Simulation summary

With DFT (r2SCAN), we obtain for FeB2 (space group P63/mmc) a density of states at the Fermi energy of 0.28 per eV per atom.

With r2SCAN+U, we obtain for MgNiTiO(PO4)2 (space group Pnma) an O 2p orbital occupancy per atom of 5.1 and a centre of gravity of the occupied O 2p states with respect to the top of the valence band of -3.13 eV.

With DFT (r2SCAN), we obtain for the zirconium platinum silicide Zr6PtSi2 (space group P-62m) a plasma frequency of 3.00 eV, a square root of the mean-square Fermi velocity of 2.86 ×10⁵ m/s, an electrical resistivity times electron MFP of 16.6 ×10⁻¹⁶ Ω m², an ω_p,min of 1.94 eV, a maximum plasma frequency of 4.42 eV and a ρ_0λ along the best axis of 8.00 ×10⁻¹⁶ Ω m².

Calculations on CuSbTe (space group Pnma) with r2SCAN+rVV10 yield a real part of the relative permittivity at 633 nm of 11 and an imaginary part of the dielectric function at 633 nm of 14.

Calculations on the lead platinum oxide PbPt2O4 (space group P-1) with DFT (r2SCAN) (remark: metallic, and in good metals electrons carry most of the heat) yield a bulk/shear modulus ratio of 1.84, a longitudinal sound velocity of 3.93 km/s, a transverse sound velocity of 2.21 km/s, a mean sound velocity v_m of 2.46 km/s, a Debye temperature θ_D of 308 K and a theoretical minimum κ_L of 0.83 W m-1 K-1.

With r2SCAN+U+rVV10, we obtain for CoRe2O8·4H2O (space group P-1) an elastic constant C24 of 4.4 GPa, an elastic constant C25 of -1.2 GPa, an elastic constant C26 of -10.3 GPa, an elastic constant C34 of -6.4 GPa, an elastic constant C35 of 3.7 GPa and an elastic constant C36 of -9.1 GPa.

Calculations on MgTiPt2 (space group P4/mmm) with DFT (r2SCAN) yield a reflectance at a wavelength of 450 nm of 50 %, a reflectance at a wavelength of 550 nm of 57 %, a reflectance at a wavelength of 633 nm of 63 % and a reflectance at a wavelength of 650 nm of 64 %.

With DFT (r2SCAN), we obtain for Y3PdPt8 (space group R3m) a Pt–Pt nearest-neighbor distance of 2.65 Å, a NN Y–Pt separation of 2.96 Å and a NN Pd–Pt separation of 3.00 Å.